rhombohedral NaAgTa2O6 in R3, no. 146 by MACE-MPA-0 (machine-learned potential) -> energy of formation -2.5 eV per atom
trigonal ordered Ta0.5Nb0.5N in P3m1, no. 156 by PBE -> energy of formation -0.8 eV per atom
rhombohedral In4GaN3As2 in R3m, no. 160 by PBE -> energy of formation 0.2 eV per atom
trigonal Ga3B3N5As in P3m1, no. 156 by rev-vdW-DF2 -> energy of formation 0.2 eV per atom
Hf2Si2SO7 in Cm by MACE-MPA-0 (machine-learned potential) -> energy of formation -2.9 eV per atom
rhombohedral ordered In0.5Ga0.5Te in R3m, no. 160 by PBE+D3(BJ) -> energy of formation -0.3 eV per atom
tetragonal Li3Br2I in I4/mmm, no. 139 by PBE (remark: doubtful: it includes the strain energy of another functional's geometry) -> energy of formation -1.5 eV per atom
hexagonal Ru5Ir in P-6m2, no. 187 by PET-OMat-S (machine-learned potential) -> energy of formation 0.0 eV per atom